| Crystal | System | Functional | Remark | Result |
|---|---|---|---|---|
| fluorinated α-Al₂O₃ (0001) surface with an F coverage of 10.2 nm⁻² | ligand transfer F* + Al(C2H5)3 → C2H5* + AlF(C2H5)2, which hands C2H5 to a top Al atom (originally bonded to 2 O and 2 F), lateral cell area of 1.37 nm² | HSE06-D3(BJ)//r2SCAN+rVV10 | r2SCAN+rVV10 missed its lab check on barriers; a higher saddle may lie on the way; a more strongly bound state lies off this path; the starting site has a lower form | overall barrier (largest rise from any state to a later one, desorption included) 1.17 eV |
| hydroxylated m-HfO₂(1̄11) with 2.3 terminal OH, 2.3 bridging OH and 2.3 H₂O per nm² | reaction O-H* + WF6 → O-WF5* + HF (first ligand exchange), periodic cell with a 1.31 nm² cross section | rev-vdW-DF2//r2SCAN+rVV10 | r2SCAN+rVV10 missed its lab check on barriers; a higher saddle may lie on the way; other bonds change too | overall barrier (largest rise from any state to a later one, desorption included) 1.17 eV |
| outward diffusion of O at the Ru(10-11) surface | the most weakly bound atom of an adsorbed layer of 10.6 O atoms/nm² (7 per cell), with the others left on the surface, from its most stable site 2.15 to 4.3 Å deep to that up to 2.15 Å deep | r2SCAN+rVV10 on rescaled rev-vdW-DF2 geometries | not checked against measurements | overall barrier (without zero-point energy) 1.58 eV |
| α-AlF₃(112̄0) | ligand transfer F* + B(CH3)3 → CH3* + BF(CH3)2, which hands CH3 to a top Al atom (originally bonded to 5 F), lateral cell area of 1.39 nm² | ωB97M-V//r2SCAN+rVV10 | r2SCAN+rVV10 missed its lab check on barriers; a more strongly bound state lies off this path | overall barrier (largest rise from any state to a later one, desorption included) 0.86 eV |
| clean (110) facet of rutile-structured TiO₂ | etch step *Ti + *OH + HF(g) → *Ti-F + H2O(g) (HF turning OH into H2O; once the site has reacted with 1 HF), lateral cell area of 1.15 nm² | RPBE//r2SCAN+rVV10 | not checked against measurements; a better way to the gas may need less; no saddle was found; sensitive to the slab's thickness | overall barrier (largest rise from any state to a later one, desorption included) 0.74 eV |